{"compound": "Ag2HgGeS4", "space_group": "I-4", "method": "r2SCAN+rVV10", "computed VBM–CBM gap [eV]": 0.84}
{"compound": "V6IrSi", "space_group": "P-4m2", "system": "(1 0 2) face", "method": "r2SCAN meta-GGA", "surface energy σ [J/m^2]": 3.06}